Computed values

Formula, Symmetry, Functional, Result
AcCoAsO6, C2, r2SCAN+U, cobalt electric field gradient (V_zz) -13.8 ×10²¹ V/m²; η of the EFG at Co 0.51; modulus of the cobalt nuclear quadrupole coupling e²Qq/h 140 MHz; highest NQR transition frequency for Co 29.3 MHz; actinium electric field gradient (V_zz) -40.8 ×10²¹ V/m²; η of the EFG at Ac 0.05
YPdCuSn2, I-4m2, r2SCAN, tin electric field gradient (V_zz) 8.56 ×10²¹ V/m²; η of the EFG at Sn 0.27
RhTiTe₄, "C2/m, no. 12", r2SCAN+rVV10, rhodium electric field gradient (V_zz) 3.66 ×10²¹ V/m²; η of the EFG at Rh 0.07; titanium electric field gradient (V_zz) -3.93 ×10²¹ V/m²; η of the EFG at Ti 0.12; modulus of the titanium nuclear quadrupole coupling e²Qq/h 23.5 MHz; highest NQR transition frequency for Ti 5.02 MHz
Sr3CaCoO6, R-3c, r2SCAN+U, strontium electric field gradient (V_zz) -8.41 ×10²¹ V/m²; η of the EFG at Sr 0.42; modulus of the strontium nuclear quadrupole coupling e²Qq/h 62.0 MHz; highest NQR transition frequency for Sr 10.2 MHz; calcium electric field gradient (V_zz) -7.35 ×10²¹ V/m²; η of the EFG at Ca 0.03
Hf₅Fe₄Ru, "P4/mmm, no. 123", r2SCAN, ruthenium electric field gradient (V_zz) 0.85 ×10²¹ V/m²; η of the EFG at Ru 0.00; modulus of the ruthenium nuclear quadrupole coupling e²Qq/h 9.49 MHz; highest NQR transition frequency for Ru 2.85 MHz
NbCuSi, "I4/mmm, no. 139", r2SCAN, niobium electric field gradient (V_zz) -1.82 ×10²¹ V/m²; η of the EFG at Nb 0.00; modulus of the niobium nuclear quadrupole coupling e²Qq/h 14.1 MHz; highest NQR transition frequency for Nb 2.34 MHz; copper electric field gradient (V_zz) -3.29 ×10²¹ V/m²; η of the EFG at Cu 0.37
HfVB4, P6/mmm, r2SCAN, hafnium electric field gradient (V_zz) 12.5 ×10²¹ V/m²; η of the EFG at Hf 0.00; modulus of the hafnium nuclear quadrupole coupling e²Qq/h 1022 MHz; highest NQR transition frequency for Hf 219 MHz; vanadium electric field gradient (V_zz) -0.38 ×10²¹ V/m²; η of the EFG at V 0.00
Nb₃Ge, "P4₂/n, no. 86", r2SCAN, germanium electric field gradient (V_zz) 4.66 ×10²¹ V/m²; η of the EFG at Ge 0.10; modulus of the germanium nuclear quadrupole coupling e²Qq/h 22.1 MHz; highest NQR transition frequency for Ge 3.68 MHz
Sc₂TiIr₃, "Cmmm, no. 65", r2SCAN, scandium electric field gradient (V_zz) -1.19 ×10²¹ V/m²; η of the EFG at Sc 0.74; modulus of the scandium nuclear quadrupole coupling e²Qq/h 6.34 MHz; highest NQR transition frequency for Sc 1.28 MHz; titanium electric field gradient (V_zz) -1.36 ×10²¹ V/m²; η of the EFG at Ti 0.77
Hf₃CuN, "Cmcm, no. 63", r2SCAN, copper electric field gradient (V_zz) -4.85 ×10²¹ V/m²; η of the EFG at Cu 0.91; modulus of the copper nuclear quadrupole coupling e²Qq/h 25.8 MHz; highest NQR transition frequency for Cu 14.6 MHz; nitrogen electric field gradient (V_zz) -0.29 ×10²¹ V/m²; η of the EFG at N 0.75
KNbF6, P42/mcm, r2SCAN, potassium electric field gradient (V_zz) 0.67 ×10²¹ V/m²; η of the EFG at K 0.00; modulus of the potassium nuclear quadrupole coupling e²Qq/h 0.975 MHz; highest NQR transition frequency for K 0.488 MHz; niobium electric field gradient (V_zz) -1.62 ×10²¹ V/m²; η of the EFG at Nb 0.66
C5H3BrO2, P21/c, r2SCAN+rVV10, bromine electric field gradient (V_zz) 80.5 ×10²¹ V/m²; η of the EFG at Br 0.09; modulus of the bromine nuclear quadrupole coupling e²Qq/h 601 MHz; highest NQR transition frequency for Br 301 MHz
CuU2Si2O10(OH)2·6H2O, P-1, r2SCAN+U, copper electric field gradient (V_zz) -18.3 ×10²¹ V/m²; η of the EFG at Cu 0.02; modulus of the copper nuclear quadrupole coupling e²Qq/h 97.4 MHz; highest NQR transition frequency for Cu 48.7 MHz; silicon electric field gradient (V_zz) -1.93 ×10²¹ V/m²; η of the EFG at Si 0.36
BaAu₄Bi₄, "P4₂/nmc, no. 137", r2SCAN+rVV10, barium electric field gradient (V_zz) -2.73 ×10²¹ V/m²; η of the EFG at Ba 0.00; modulus of the barium nuclear quadrupole coupling e²Qq/h 15.6 MHz; highest NQR transition frequency for Ba 7.78 MHz; bismuth electric field gradient (V_zz) 35.4 ×10²¹ V/m²; η of the EFG at Bi 0.39
Zr₂Se, "P6₃/mmc, no. 194", r2SCAN, zirconium electric field gradient (V_zz) 0.23 ×10²¹ V/m²; η of the EFG at Zr 0.00; modulus of the zirconium nuclear quadrupole coupling e²Qq/h 0.974 MHz; highest NQR transition frequency for Zr 0.292 MHz; selenium electric field gradient (V_zz) 4.26 ×10²¹ V/m²; η of the EFG at Se 0.00
CaHf₂Ni₉, "R3̄m, no. 166", r2SCAN, calcium electric field gradient (V_zz) 2.02 ×10²¹ V/m²; η of the EFG at Ca 0.00; modulus of the calcium nuclear quadrupole coupling e²Qq/h 2.00 MHz; highest NQR transition frequency for Ca 0.428 MHz; hafnium electric field gradient (V_zz) 8.01 ×10²¹ V/m²; η of the EFG at Hf 0.00